DFT results

Within RPBE-D3//r2SCAN+rVV10, Me2AlCl on bare NiO(100) (molecular adsorbate, areal density 0.73 nm⁻²) (remark: not checked against measurements; no Hubbard U) is found to have an E(adsorbate/surface) − E(surface) − ½E([AlMe2Cl]2) of -1.62 eV. AlMe3 adsorbed on bare amorphous InGaZnO4 (molecular adsorbate, areal density 0.86 nm⁻²) was studied in r2SCAN+rVV10 (remark: not checked against measurements; one small patch, and a learned potential made the glass; at best metastable, as a reacted form is lower in r2SCAN+rVV10), where its adsorption energy relative to ½ Al2Me6 equals -1.94 eV. The reaction GaCl(g) → GaCl* (adsorption of a growth species) on clean InP(001)-(2×4) in the mixed-dimer model (lateral cell area of 2.77 nm²) was studied in rev-vdW-DF2//r2SCAN+rVV10 (remark: not checked against measurements; a bond of the slab itself opens), where its adsorbate binding energy E_b (negative if bound) equals -0.83 eV. Within RPBE//r2SCAN+rVV10, the reaction As2(g) → As2* (adsorption of a growth species) on clean (001) surface of silicon with 2×1 periodicity (lateral cell area of 2.36 nm²) (remark: not checked against measurements) is found to have an adsorbate binding energy E_b (negative if bound) of -3.12 eV.